Computed values

RPBE gives Cl replacing Al at the Σ5 (310) symmetric tilt boundary about [001] in the θ phase CuAl₂ (solute coverage of one atom per 0.91 nm²) (remark: not checked against measurements) a minimum segregation energy over all sites, relative to a substitutional site in bulk CuAl₂ (negative if bound) of -1.19 eV.